First-principles data

ordered Sr₁.₅Ca₀.₅Cu [P4/mmm, No. 123] by LDA -> average volume per atom 30 Å^3/atom